Computed values

rhombohedral perovskite LaAlO3, vanadium substitutional on Al, in its lowest form at each charge
functional: HSE06
remark: rough, as the host's stress is far from linear; the supercell may bias an open shell's anisotropy; it may have changed its form; not checked against measurements
Fermi level above EV at which the stable charge state changes between +2 and +1, with -2% biaxial strain in the (001) plane: 1.628 eV

β-Ga2O3 (C2/m), Ca on Ga's site next to interstitial H, in its lowest form at each charge
functional: HSE06
remark: the supercell may bias an open shell's anisotropy; it may have changed its form; not checked against measurements
Fermi level above EV at which the stable charge state changes between +1 and 0, with -2% biaxial strain in the (001) plane: 0.503 eV

ferroelectric orthorhombic HfO2, C–Y complex (C_O–Y_Hf), in its lowest form at each charge
functional: HSE06
remark: the supercell may bias an open shell's anisotropy; its two charges lie on unlike sites or axes; a charge isn't stable at this strain; not checked against measurements
Fermi level above EV at which the stable charge state changes between +1 and 0, with -2% biaxial strain in the (001) plane: 3.549 eV
defect level E(+1/0) − Ev, uniaxially stressed along [100] to -1% strain: 3.394 eV